| compound | case | theory | remark | result |
|---|---|---|---|---|
| clean Ru(0001) | reaction [C6H17N2Si]* + Ru(tmm)(CO)3 → [C6H17N2Si]Ru(tmm)(CO)2* + CO (Ru(tmm)(CO)3 = tricarbonyl(trimethylenemethane)ruthenium) at a full inhibitor layer of bis(dimethylamino)dimethylsilane (bound by SiMe2(NMe2)2 → SiC6H17N2* + ½ H2; 1.9 per nm²), simulation cell cross-section 1.57 nm² | r2SCAN+rVV10 | an unconfirmed saddle | Bader charge of the reacting N atom at the transition state -1.46 e; Bader charge of the reacting Ru atom at the transition state 0.87 e; Bader charge of the reacting C atom at the transition state 1.10 e |
| amorphous Si3N4 with 4.3 NH2 and 4.3 NH per nm² | reaction N-[C6H12BO2]* + MoO2Cl2 → N-MoOCl2(O[C6H12BO2])* at a full inhibitor layer of pinacolborane (bound by HBpin + H* → BC6H12O2* + H2; 1.7 per nm²), 1.16 nm² cell | r2SCAN+rVV10 | one patch of a glass that a learned potential made; the slab has a lower form | Bader charge of the reacting N atom at the transition state -1.60 e; Bader charge of the reacting B atom at the transition state 2.37 e; Bader charge of the reacting Mo atom at the transition state 2.51 e; Bader charge of the reacting O atom at the transition state -1.21 e |